{"formula": "Sr2LaTaO6", "sg": "P21", "xc": "DFT (r2SCAN)", "net magnetic moment μ [μ_B/atom]": 0.0}
{"formula": "Ca₂C", "sg": "P4₂/mnm", "xc": "DFT (r2SCAN)", "net magnetic moment μ [μ_B/atom]": 0.0}
{"formula": "ErYO₂(SeO₄)", "sg": "I4₁/a", "xc": "r2SCAN+rVV10", "remark": "4f moments left out", "net magnetic moment μ [μ_B/atom]": 0.0}
{"formula": "CrO(SO₄)", "sg": "P2₁2₁2₁", "xc": "r2SCAN+U", "remark": "the magnetic order is undecided", "net magnetic moment μ [μ_B/atom]": 0.3}
{"formula": "Mg2CoO4", "sg": "Cmmm", "xc": "r2SCAN+U", "net magnetic moment μ [μ_B/atom]": 0.0}
{"formula": "Sc8O7", "sg": "P2/c", "xc": "DFT (r2SCAN)", "net magnetic moment μ [μ_B/atom]": 0.0}
{"formula": "KAlH₄", "sg": "Pnma", "xc": "DFT (r2SCAN)", "net magnetic moment μ [μ_B/atom]": 0.0}
{"formula": "LiMn₂Sn", "sg": "I4/mmm", "xc": "DFT (r2SCAN)", "net magnetic moment μ [μ_B/atom]": 0.0}
{"formula": "RuI₃", "sg": "P-62m", "xc": "DFT (r2SCAN)", "net magnetic moment μ [μ_B/atom]": 0.0}
{"formula": "CaFeC₂", "sg": "Cc", "xc": "DFT (r2SCAN)", "net magnetic moment μ [μ_B/atom]": 0.0}
{"formula": "LaAgSb₂O₅", "sg": "Pc", "xc": "r2SCAN+rVV10", "net magnetic moment μ [μ_B/atom]": 0.0}
{"formula": "Ga3ZrO6", "sg": "Pc", "xc": "DFT (r2SCAN)", "net magnetic moment μ [μ_B/atom]": 0.0}